{"compound": "Ag2BiCl6Tl", "space_group": "R3, #146", "system": "+2% biaxial strain in the (0001) plane", "method": "r2SCAN", "length of lattice vector a [Å]": 7.299, "c-axis length [Å]": 18.60, "crystallographic density D_x [g/cc]": 4.886, "average nearest-neighbor distance [Å]": 2.727, "minimum first-shell coordination distance d_min of Cl [Å]": 2.660, "maximum distance from Cl to its first-shell neighbors [Å]": 3.166}
{"compound": "Se2Zr", "space_group": "R-3m, #166", "system": "+1.5% biaxial strain in the (0001) plane", "method": "HSE06+D3", "length of lattice vector a [Å]": 3.833, "c-axis length [Å]": 19.32, "crystallographic density D_x [g/cc]": 5.050, "average nearest-neighbor distance [Å]": 2.695, "minimum first-shell coordination distance d_min of Zr [Å]": 2.695, "maximum distance from Zr to its first-shell neighbors [Å]": 2.695, "measured": "unstrained Se2Zr (hexagonal, P-3m1): density 5.48 g/cm³"}